With PBEsol, we obtain for GaAl3BP5 [R3m] (-1% biaxial strain parallel to (0001)) a total energy per atom referenced to zero strain of 2.268 meV/atom and an avg. in-plane stress (+ = tension) of -1.979 GPa. With rVV10, we obtain for TlNbOBr4 [C2] ([010], [100] shear strain component = +3.6%) a total energy per atom referenced to zero strain of 1.296 meV/atom and a σ_shear of 0.418 GPa. With PET-OMAD-S (machine-learned potential), we obtain for ScBi2SbS6 [P1] (-2.4% uniaxial strain along [001]) a total energy per atom referenced to zero strain of 2.016 meV/atom and a longitudinal stress in uniaxial tension (+) or compression (−) of -1.003 GPa. With r²SCAN, we obtain for CuSi2P3 [Imm2] (-3% (100) biaxial strain, out-of-plane dimension fixed) a total energy per atom referenced to zero strain of 28.00 meV/atom and an avg. in-plane stress (+ = tension) of -8.790 GPa. Calculations on CaZrIr2 [P4/mmm] (-1.5% biaxial strain parallel to (001)) with r2SCAN+SOC yield a total energy per atom referenced to zero strain of 7.404 meV/atom and an avg. in-plane stress (+ = tension) of -3.933 GPa. Calculations on Y5InN6 [P2/m] (+0.8% biaxial strain in the (010) plane) with r²SCAN yield a total energy per atom referenced to zero strain of 2.067 meV/atom and an avg. in-plane stress (+ = tension) of 2.847 GPa. With SCAN, we obtain for chalcopyrite CdGeAs2 [I-42d] (+3% uniaxial strain along [110], other dimensions held) a total energy per atom referenced to zero strain of 6.882 meV/atom and a longitudinal stress in uniaxial tension (+) or compression (−) of 3.000 GPa. Calculations on VPd3 [Pm-3m] (+2.4% biaxial strain parallel to (111)) with MEAM (force field) (remark: not the ground state) yield a total energy per atom referenced to zero strain of 15.95 meV/atom and an avg. in-plane stress (+ = tension) of 6.807 GPa. With r²SCAN, we obtain for NaGaO2 [R-3m] (+1% biaxial strain in the (0001) plane) a total energy per atom referenced to zero strain of 2.377 meV/atom and an avg. in-plane stress (+ = tension) of 3.668 GPa. With r²SCAN, we obtain for BeZn3S4 [P-43m] (ε_[001] = +0.8%, uniaxial) a total energy per atom referenced to zero strain of 0.267 meV/atom and a longitudinal stress in uniaxial tension (+) or compression (−) of 0.592 GPa. With PBEsol, we obtain for Cs2LiAlCl6 [Fm-3m] (+0.75% biaxial strain in the (111) plane) a total energy per atom referenced to zero strain of 0.477 meV/atom and an avg. in-plane stress (+ = tension) of 0.403 GPa. With r²SCAN, we obtain for Pb3SnSeTe3 [P4/mmm] (+2% biaxial strain parallel to (001)) a total energy per atom referenced to zero strain of 9.761 meV/atom and an avg. in-plane stress (+ = tension) of 2.241 GPa. With SevenNet-0 (machine-learned potential), we obtain for NaLiAu2F8 [C2/m] (+1.2% biaxial strain parallel to (001)) a total energy per atom referenced to zero strain of 0.920 meV/atom and an avg. in-plane stress (+ = tension) of 0.792 GPa. Calculations on InTe (indium monotelluride) [R-3m] (-1.6% biaxial strain parallel to (0001)) with rev-vdW-DF2 yield a total energy per atom referenced to zero strain of 3.809 meV/atom and an avg. in-plane stress (+ = tension) of -0.965 GPa. With Stillinger-Weber (force field), we obtain for Zn2Hg4Se5Te [P3m1] (+2% biaxial strain parallel to (10-10)) a total energy per atom referenced to zero strain of 5.506 meV/atom and an avg. in-plane stress (+ = tension) of 1.616 GPa. Calculations on Rb2Li2ThO4 [C2/m] (+2.25% (010) biaxial strain, out-of-plane dimension fixed) with rMS-RPBEl yield a total energy per atom referenced to zero strain of 4.934 meV/atom and an avg. in-plane stress (+ = tension) of 2.199 GPa.